Q: What does PET-MAD-S 1.6 (machine-learned potential) give for a S_Pt^{×} center in WPtS3Te in P3m1, #156 (vs. pure elements, 24 atoms/cell) (remark: doubtful: it includes the strain energy of another functional's geometry)?
A: The defect formation energy is 1.75 eV.

Q: What does rSCAN give for a Hf_Sc center in ScSn2 in I4_1/amd, #141 (25% Hf substitution)?
A: The DOS within ~0.4 eV of E_F is 0.411 states/eV per atom.